DFT results

Task: estimate the optB88-vdW//rev-vdW-DF2 result for SiH3(ad) on a Mo(110) slab preloaded with 2.3 acac ligands per nm² (1.75 nm² cell, acac: acetylacetonate) (remark: the same calculation in rev-vdW-DF2 missed its lab check on clean surfaces; the layer has a lower arrangement that the search missed).
Answer: formation energy (against SiH4(g) and H2(g)) -1.66 eV

Q: What does r2SCAN+rVV10 give for an N atom (in C5H16NSi2; bonded to H and 2 Si, and to Si of the surface; donating an H bond to N) of reacted SiMe3(NHSiMe3) (split into C5H16NSi2 (on N and Si) and CH3 (on Si)) on bare β-Si3N4 (0001) surface (adsorbed at a surface density of 0.67 × 10¹⁴ per cm²) (remark: the surface is metastable, as it has a lower form; other products may be lower)?
A: The bond length N-H is 1.08 Å, the shortest bond length N-Si is 1.80 Å, the longest bond length N-Si is 1.87 Å, the bond length N-Si (to the surface) is 1.86 Å, the hydrogen-bond length from H to its acceptor (donated to N) is 1.71 Å and the height above the adsorbate-free surface's top heavy atom is 1.1 Å.